Simulation summary

DFT-r2SCAN gives the Sb_Ga defect in ordered Ga0.25Al0.75P (P-43m) (ordered alloy) a nearest-neighbour Sb–P distance, charge state 0 of 2.65 Å and an antimony displacement from the lattice site in the 0 charge state of 0.04 Å.